Crystal, Functional, Remark, Ec − EF at the interface [eV], EF − Ev at the interface [eV]
tetragonal ZrH2(101) deposited on cubic MgO(100), r2SCAN+rVV10 with HSE06 band edges, this method failed a lab check: a barrier's change between two metals on one substrate, 2.57, 4.12